{"compound": "Co4Ni", "space_group": "Immm", "system": "+2.4% biaxial strain in the (100) plane, other dimensions held", "method": "PBEsol+DMFT", "theoretical bandgap energy [eV]": 0.00}
{"compound": "Zr2VC3", "space_group": "I4/mmm", "method": "r²SCAN+rVV10", "DOS within ~0.2 eV of EF [states/eV per atom]": 0.373}